Computed values

Compound	Symmetry	Case	Theory	Remark	Result
ScIn3GaN5(11-20) surface	#160	3.4 Å thick layer	hybrid DFT (HSE06)	-	computed energy band gap 2.2 eV
NaCl-type YSb(0 0 1) surface	-	12.2 Å thick layer	DFT (PBEsol)	-	workfunction 4.2 eV
Mg2SSe	I-42d	(110) surface, 6.1 Å film	PBEsol+D3	doubtful: it includes the strain energy of another functional's geometry	specific surface energy 0.8 J/m2
ferruccite (NaBF4)	#63	(1 0 0) facet, 3.4 Å thick layer	optB88-vdW	-	E_vac − E_CBM 1.8 eV
CsCaHF2	#123	substitutional Bi on the Ca site, 1 out of 6	DFT (r2SCAN)	-	net spin magnetisation per cell 1 Bohr magnetons
LaIr4B4(0 0 1) surface	#86	5.9 Å thick layer	MS0	doubtful: it includes the strain energy of another functional's geometry	specific surface energy 2.3 J/m2
HfV8W3	#156	-	PET-OMat-S (machine-learned potential)	-	E_f 0.0 eV/atom
CoSn2	-	(100) film, ~13 Å thick, outermost Sn replaced by Sc	hybrid DFT (HSE06)	-	workfunction 2.7 eV
Ti4VAl2C3	#160	substitutional N on the C site (site 2 of 3), 1 out of 12	DFT (r2SCAN)	-	unit-cell parameter a 3.025 Å; c lattice constant 47.91 Å; ⟨d_NN⟩ (dopant site, 6-fold coordination) 2.107 Å; change in average atomic volume -0.573 %
CoNiCu	#129	-	hybrid DFT (HSE06)	-	magnetic moment 0.8 μ_B/atom
VWN2	#156	substitutional Ni on the vanadium site (site 3 of 3), 1 out of 12	MACE-MPA-0 (machine-learned potential)	-	substitution energy E_sub 2.3 eV
Hf3ZrIn3	#176	neutral interstitial Zr, 28-atom supercell, elemental reference states	r²SCAN+SOC	doubtful: it includes the strain energy of another functional's geometry	E_f 4.0 eV
Fe4Co	P-3m1	(10-10) surface, 6.3 Å film	DFT (r2SCAN)	-	magnetic moment 2.7 μ_B/atom
LaCu2Zn2	#139	substitutional Mn on the Cu site, 1 out of 10	hybrid DFT (HSE06)	-	DOS near E_F (about ±0.4 eV) 0.560 states/eV per atom; spin polarization near the Fermi level -5.45 %; net spin magnetisation per cell 3.871 Bohr magnetons; largest local magnetic moment (spin contribution) 4.389 Bohr magnetons
LaAu3As2(0 1 0) surface	#2	14.1 Å thick layer	hybrid DFT (HSE06)	-	computed energy band gap 0.0 eV
4Ha-TaSe2	-	substitutional Y on the Ta site (site 3 of 3), Y doping level: 25%	optB88-vdW	-	DOS near E_F (about ±0.4 eV) 0.746 states/eV per atom